First-principles data

formula & space group & case & method & remark & result \\
\hline
AlBNAs & P3m1, No. 156 & - & r2SCAN & - & density of states within about 0.4 eV of the Fermi level 0.164 states/eV per atom \\
HfZrTiNi$_{4}$As$_{3}$P & Pm, No. 6 & (001) biaxial strain, ε = +2% & r2SCAN & doubtful: the average over energy may be far from the value at the Fermi level itself, and can even change the other way & density of states within about 0.4 eV of the Fermi level 0.380 states/eV per atom \\
Cd$_{4}$Hg$_{3}$S$_{2}$Se$_{5}$ & R3m, No. 160 & - & PBEsol & - & density of states within about 0.4 eV of the Fermi level 0.366 states/eV per atom \\
ordered W$_{0.5}$Mo$_{0.5}$Co$_{4}$Al & P3m1, No. 156 & - & r2SCAN & - & density of states within about 0.4 eV of the Fermi level 0.957 states/eV per atom; spin polarisation near the Fermi level -42.28 %; largest spin moment on one atom 1.779 μB \\
W4ReMo3Sn4 & Amm2 & +0.75% biaxial strain in the (100) plane & LDA & - & density of states within about 0.4 eV of the Fermi level 0.442 states/eV per atom \\
MnCo$_{4}$Te$_{6}$ & R$\bar{3}$, No. 148 & (0001) biaxial strain, ε = -2% & PBEsol & not the ground state & density of states within about 0.4 eV of the Fermi level 0.813 states/eV per atom; spin polarisation near the Fermi level -10.73 %; largest spin moment on one atom 2.763 μB; energy relative to the unstrained cell 6.951 meV/atom; mean in-plane stress, positive in tension -2.981 GPa \\
Pt$_{7}$Ge$_{4}$ & Imm2, No. 44 & - & PBEsol & - & density of states within about 0.4 eV of the Fermi level 0.345 states/eV per atom \\
Ir$_{2}$Rh$_{4}$Al$_{3}$Cd$_{3}$ & Pmmm, No. 47 & - & HSE03+SOC & - & density of states within about 0.4 eV of the Fermi level 0.274 states/eV per atom \\
LaCuN3 & R-3m & - & LDA & - & density of states within about 0.4 eV of the Fermi level 0.704 states/eV per atom \\
ZrMo2SnS8 & P2/m & at 4 GPa & HSE06 & - & density of states within about 0.4 eV of the Fermi level 0.176 states/eV per atom \\
Pt$_{16}$BiAs & C2/m, No. 12 & - & LDA & - & density of states within about 0.4 eV of the Fermi level 0.997 states/eV per atom \\
Ge$_{13}$C$_{3}$ & R3m, No. 160 & - & r2SCAN-L & - & density of states within about 0.4 eV of the Fermi level 0.071 states/eV per atom \\
Ru2In3Pb & Pmmm & - & HSE03+SOC & - & density of states within about 0.4 eV of the Fermi level 0.466 states/eV per atom \\
SnSi$_{6}$C$_{3}$Ge$_{4}$ & Imm2, No. 44 & - & PBEsol & - & density of states within about 0.4 eV of the Fermi level 0.145 states/eV per atom \\
Mg$_{2}$Ga & P$\bar{6}$2c, No. 190 & - & PBEsol & - & density of states within about 0.4 eV of the Fermi level 0.355 states/eV per atom \\
ZrMo$_{3}$S$_{8}$ & Imm2, No. 44 & (010) biaxial strain, ε = -1% & r2SCAN+D3(BJ) & doubtful: the average over energy may be far from the value at the Fermi level itself, and can even change the other way & density of states within about 0.4 eV of the Fermi level 0.258 states/eV per atom \\
NbW$_{3}$Se$_{5}$Te$_{3}$ & P3m1, No. 156 & +1.5% uniaxial deformation along [0001] & optB88-vdW & - & density of states within about 0.4 eV of the Fermi level 0.268 states/eV per atom \\
Al$_{7}$P$_{2}$As$_{3}$Bi$_{2}$ & R3m, No. 160 & (0001) biaxial strain, ε = -0.8% & r2SCAN & - & density of states within about 0.4 eV of the Fermi level 0.064 states/eV per atom; energy relative to the unstrained cell 1.467 meV/atom; mean in-plane stress, positive in tension -1.181 GPa \\
Cr$_{5}$B$_{3}$ & I4/mcm, No. 140 & external pressure of 3 GPa & r2SCAN-L & - & density of states within about 0.4 eV of the Fermi level 0.814 states/eV per atom \\
SnPt$_{3}$Te$_{8}$ & P$\bar{3}$m1, No. 164 & (0001) biaxial strain, ε = -1% & LDA & - & density of states within about 0.4 eV of the Fermi level 0.418 states/eV per atom \\
Mn2Ir5Rh5 & Pmmm & +4.5% shear strain between [010] and [100] & r2SCAN & - & density of states within about 0.4 eV of the Fermi level 0.956 states/eV per atom; spin polarisation near the Fermi level 25.50 %; largest spin moment on one atom 3.474 μB \\
FeCu2 & P21/m & +4.5% shear strain between [100] and [010] & r2SCAN & not the ground state & density of states within about 0.4 eV of the Fermi level 0.701 states/eV per atom; largest spin moment on one atom 2.898 μB \\
ordered NbS$_{0.5}$Se$_{0.5}$Te & P3m1, No. 156 & +1% equibiaxial strain in (0001), other strain components zero & LDA & - & density of states within about 0.4 eV of the Fermi level 0.768 states/eV per atom \\
AuMn₃N & P4̄m2 & - & vdW-DF-C09 & - & density of states within about 0.4 eV of the Fermi level 0.900 states/eV per atom; largest spin moment on one atom 2.939 μB \\
BaAg$_{2}$CuF$_{8}$ & I$\bar{4}$, No. 82 & - & LDA & - & density of states within about 0.4 eV of the Fermi level 0.278 states/eV per atom; spin polarisation near the Fermi level 22.53 %; largest spin moment on one atom 0.559 μB \\
Mn$_{2}$FeCo$_{4}$Ni$_{5}$ & Pmm2, No. 25 & - & PBEsol & - & density of states within about 0.4 eV of the Fermi level 1.250 states/eV per atom; spin polarisation near the Fermi level 5.31 %; largest spin moment on one atom 2.768 μB \\
TiIrSi & Pnma, No. 62 & external pressure of 5 GPa & r2SCAN & - & density of states within about 0.4 eV of the Fermi level 0.597 states/eV per atom \\
Pt3TiTeSe7 & P3m1 & at 1 GPa & LDA & - & density of states within about 0.4 eV of the Fermi level 0.398 states/eV per atom \\
AlB$_{5}$N$_{3}$P$_{3}$ & Amm2, No. 38 & - & HSE06 & doubtful & density of states within about 0.4 eV of the Fermi level 0.150 states/eV per atom \\
Li$_{7}$Mg$_{5}$Ni$_{4}$Ag$_{2}$ & Cm, No. 8 & - & HSEsol & - & density of states within about 0.4 eV of the Fermi level 0.316 states/eV per atom \\
Mn$_{2}$Au$_{5}$ & C2/m, No. 12 & ferromagnetic configuration & SCAN+rVV10 & - & density of states within about 0.4 eV of the Fermi level 0.290 states/eV per atom; spin polarisation near the Fermi level -5.67 %; largest spin moment on one atom 4.166 μB \\
Mn$_{5}$Ir & Cmmm, No. 65 & - & LDA & - & density of states within about 0.4 eV of the Fermi level 1.240 states/eV per atom; largest spin moment on one atom 2.852 μB \\